DFT results

Within HSE06 ΔSCF, a Si atom (bonded to 1 O at 1.65 Å and 3 Si at 2.33 to 2.38 Å; bonded to the added O; 0.8 Å into the Si from the interface) at interstitial O (charge 0; 0.7 Å into the Si from the interface) in a stack of SiO2 on Si(110) (remark: atoms' shifts narrowly missed their lab check; one small model of the interface; the frozen core made Si's shifts 12% too large in test molecules) is found to have a core-level Si 2p binding-energy shift (relative to the same atom without the defect) of 0.75 eV.
Within HSE06 ΔSCF, a Si atom (bonded to 1 H at 1.48 Å, 2 Si at 2.33 Å and 1 Ge at 2.38 Å; bonded to the added H; 1.6 Å into the Si0.75Ge0.25 from the Si0.75Ge0.25/SiO2 interface at the channel's upper face) at a Si vacancy with added 3 H (charge +1; 2.9 Å into the Si0.75Ge0.25 from the Si0.75Ge0.25/SiO2 interface at the channel's upper face) in a stack of HfO2/SiO2 on strained Si0.75Ge0.25(001) with the in-plane lattice constant of Si (remark: atoms' shifts narrowly missed their lab check; one small model of the interface; the alloy is an ordered stand-in; the frozen core made Si's shifts 12% too large in test molecules) is found to have a core-level Si 2p binding-energy shift (relative to the same atom without the defect) of 0.16 eV.
The Se–Bi complex (Se_Si–Bi_Si) in diamond cubic silicon (charge +1, atom: Si with 3 Si at 2.35 Å and 1 Se at 2.41 Å, 2.4 Å from the defect) was studied in r2SCAN ΔSCF (remark: such values missed their lab check; one k-point can split like atoms by about 0.3 eV; the frozen core may make Si's shifts 10 to 20% too large), where its core-level Si 2p binding-energy shift (relative to the perfect crystal) equals 0.98 eV, its initial-state part of the Si 2p shift (relative to the perfect crystal) equals 1.06 eV and its final-state (screening) part of the Si 2p shift (relative to the perfect crystal) equals -0.08 eV.
Within r2SCAN ΔSCF on HSE06 geometries, a Si atom (bonded to 3 O at 1.63 to 1.65 Å and 1 N at 1.71 Å; 0.0 Å from the defect's centre; 1.0 Å into the amorphous Si3N4 from the interface) at a regular Si atom (as a self-trapping site) (charge -2; 1.0 Å into the amorphous Si3N4 from the interface) in a stack of layer of SiO2 on top of Si3N4 (remark: atoms' shifts narrowly missed their lab check; one small model of the interface; a lower structure may be missing; the frozen core made Si's shifts 12% too large in test molecules) is found to have a core-level Si 2p binding-energy shift (relative to the same atom without the defect) of -1.26 eV.